| crystal | symmetry | case | method | remark | result |
|---|---|---|---|---|---|
| MoCdTeO6 | P-421m | Sb_Te defect | r2SCAN+rVV10 with HSE06 band edges | - | transition level above valence band (+1/-1) 1.89 eV; transition level below conduction band (+1/-1) 2.44 eV |
| Hf3O3N2 | Cm | Mn on Hf's site, site 2a at 0.05 0 0.68 | hybrid DFT (HSE06) | - | transition level above valence band (-1/-2) 2.39 eV; transition level below conduction band (-1/-2) 2.04 eV |
| BeCu2SiS4 | I-42m | F_S defect | hybrid DFT (HSE06) | - | transition level above valence band (+1/-1) 1.05 eV; transition level below conduction band (+1/-1) 1.66 eV |
| Sr2BN2F | Pnma | Li_Sr defect, direct coordinates 0.18 0.25 0.52, Wyckoff symbol 4c | r2SCAN with HSE06 band edges | further charges may be stable | transition level above valence band (0/-1) 0.94 eV; transition level below conduction band (0/-1) 2.80 eV |
| wurtzite GaN | P63mc | Li on Ga's site next to Sn on Ga's site | DFT (r2SCAN) | - | transition level above valence band (+1/0) -0.11 eV; transition level above valence band (0/-1) 0.38 eV |
| MgSO4 | Cmcm | Sc on Mg's site | hybrid DFT (HSE06) | - | transition level above valence band (+1/0) 5.30 eV; transition level below conduction band (+1/0) 2.49 eV; transition level above valence band (0/-1) 5.56 eV; transition level below conduction band (0/-1) 2.23 eV; transition level above valence band (-1/-3) 7.32 eV; transition level below conduction band (-1/-3) 0.47 eV |
| Al2Mg3Si3O12 | Ia-3d | Mg_Al defect | hybrid DFT (HSE06) | further charges may be stable | transition level above valence band (0/-1) 0.80 eV; transition level below conduction band (0/-1) 6.26 eV |
| BiIn2GaS6 | P21/m | N on S's site, site 2e at 0.46 0.25 0.73 | hybrid DFT (HSE06) | further charges may be stable | transition level above valence band (+3/+1) 0.59 eV; transition level below conduction band (+3/+1) 2.12 eV; transition level above valence band (+1/-1) 0.66 eV; transition level below conduction band (+1/-1) 2.06 eV |
| GaCd2AgSe4 | I-42m | Si_Ga defect | r2SCAN+rVV10 with HSE06 band edges | - | transition level above valence band (+1/0) 1.43 eV; transition level below conduction band (+1/0) 0.01 eV |
| Ba2GeO4 | P21/c | Cl_O defect, reduced coordinates (0.3, 0.51, 0.07), position 4e | r2SCAN with HSE06 band edges | - | transition level above valence band (+1/-1) 4.17 eV; transition level below conduction band (+1/-1) 1.66 eV |
| Cs3YP2O8 | P21 | H_i defect | hybrid DFT (HSE06) | - | transition level above valence band (+1/-1) 4.30 eV; transition level below conduction band (+1/-1) 1.96 eV |
| Ca3HfZr2N6 | C2/m | Nb on Hf's site | hybrid DFT (HSE06) | - | transition level above valence band (+1/0) 1.41 eV; transition level below conduction band (+1/0) 0.00 eV |
| bixbyite Sc2O3 | - | nearest-neighbor Mg_Sc–Mg_Sc pair | DFT (r2SCAN) | the host may rearrange around Mg_Sc–Mg_Sc(+1) | transition level above valence band (+1/0) 0.04 eV |
| Ga4CdP4S | R3m | Si_Ga defect, 3a (0, 0, 0.4) | DD-RSH-CAM | - | transition level above valence band (+1/0) 2.48 eV; transition level below conduction band (+1/0) 0.02 eV |
| alpha-SnO | P4/nmm | Sb on Sn's site | r2SCAN+rVV10 with HSE06 band edges | further charges may be stable | transition level above valence band (+1/0) 0.26 eV; transition level below conduction band (+1/0) 0.01 eV |
| Ga2CaP2 | P63/mmc | S_P defect | r2SCAN with HSE06 band edges | - | transition level above valence band (+1/0) 0.57 eV; transition level below conduction band (+1/0) 0.19 eV; transition level above valence band (0/-1) 0.72 eV; transition level below conduction band (0/-1) 0.04 eV |